With r²SCAN, we obtain for CaPd6Sn (No. 123) a crystallographic density D_x of 9.97 g/cm3, an E_hull (compound itself excluded from the hull) of 32 meV atom⁻¹, an energy of cohesion of 4.25 eV atom⁻¹ and an electronic DOS g(E_F) of 0.56 per eV per atom.
With r²SCAN+rVV10, we obtain for Sc6Pt8F3 (No. 221) a crystallographic density D_x of 4.29 g/cm3, an energy of cohesion of 5.37 eV atom⁻¹ and an electronic DOS g(E_F) of 0.84 per eV per atom.
Calculations on Ni3BeAlSi (No. 63) with r²SCAN yield a crystallographic density D_x of 6.35 g/cm3, an E_hull (compound itself excluded from the hull) of 33 meV atom⁻¹, an energy of cohesion of 4.88 eV atom⁻¹ and an electronic DOS g(E_F) of 0.37 per eV per atom.
With r²SCAN, we obtain for LiSiBS4 (No. 82) a crystallographic density D_x of 2.31 g/cm3, an E_hull (compound itself excluded from the hull) of 13 meV atom⁻¹ and an energy of cohesion of 4.31 eV atom⁻¹.
With PBE, we obtain for CoBe2 (I4/mmm) a crystallographic density D_x of 5.04 g/cm3, an E_hull (compound itself excluded from the hull) of 1 meV atom⁻¹, an energy of cohesion of 4.43 eV atom⁻¹ and an electronic DOS g(E_F) of 0.32 per eV per atom.
With r²SCAN+rVV10, we obtain for Al2TeS2 (No. 109) a crystallographic density D_x of 3.24 g/cm3, an E_hull (compound itself excluded from the hull) of -7 meV atom⁻¹ and an energy of cohesion of 4.24 eV atom⁻¹.
With r²SCAN+rVV10, we obtain for RbCaAs (No. 129) a crystallographic density D_x of 3.23 g/cm3, an E_hull (compound itself excluded from the hull) of -90 meV atom⁻¹ and an energy of cohesion of 3.08 eV atom⁻¹.
Calculations on B19 WIr with PBE yield a crystallographic density D_x of 20.62 g/cm3, an E_hull (compound itself excluded from the hull) of -68 meV atom⁻¹, an energy of cohesion of 8.17 eV atom⁻¹ and an electronic DOS g(E_F) of 0.62 per eV per atom.
With r²SCAN+rVV10, we obtain for CeCuAs2 (P4/nmm) a crystallographic density D_x of 7.56 g/cm3, an E_hull (compound itself excluded from the hull) of -42 meV atom⁻¹ and an energy of cohesion of 4.61 eV atom⁻¹.
Calculations on Y3Ni3Al3H (No. 174) with r²SCAN yield a crystallographic density D_x of 5.28 g/cm3, an energy of cohesion of 4.53 eV atom⁻¹ and an electronic DOS g(E_F) of 0.696 per eV per atom.
Calculations on YZr2Mo6 (P-3m1) with PBE yield a crystallographic density D_x of 8.30 g/cm3, an E_hull (compound itself excluded from the hull) of 43 meV atom⁻¹, an energy of cohesion of 6.10 eV atom⁻¹ and an electronic DOS g(E_F) of 0.72 per eV per atom.
Experiment gives BiTh2N2 (I4/mmm) a density of 10.3 g/cm³ ((Na0.25Bi0.75)2O2Cl type, X-ray density). With r²SCAN+rVV10, we obtain for BiTh2N2 (No. 139) a crystallographic density D_x of 10.10 g/cm3, an energy of cohesion of 6.76 eV atom⁻¹ and an electronic DOS g(E_F) of 0.16 per eV per atom.
Calculations on Li2BaIr3 (No. 191) with PBE yield a crystallographic density D_x of 11.25 g/cm3, an E_hull (compound itself excluded from the hull) of 68 meV atom⁻¹, an energy of cohesion of 4.64 eV atom⁻¹ and an electronic DOS g(E_F) of 0.94 per eV per atom.
With r²SCAN+D4, we obtain for YGeCl5 (No. 12) a crystallographic density D_x of 2.65 g/cm3 and an E_hull (compound itself excluded from the hull) of 58 meV atom⁻¹.
Calculations on Ni2RuZnGa2 (No. 51) with r²SCAN yield a crystallographic density D_x of 9.44 g/cm3, an E_hull (compound itself excluded from the hull) of 16 meV atom⁻¹, an energy of cohesion of 4.14 eV atom⁻¹ and an electronic DOS g(E_F) of 0.35 per eV per atom.
In experiments on SbI3 (R-3), the density is 4.85 g/cm³. With r²SCAN+D4, we obtain for rhombohedral antimony triiodide (No. 148) a crystallographic density D_x of 4.94 g/cm3 and an E_hull (compound itself excluded from the hull) of -119 meV atom⁻¹.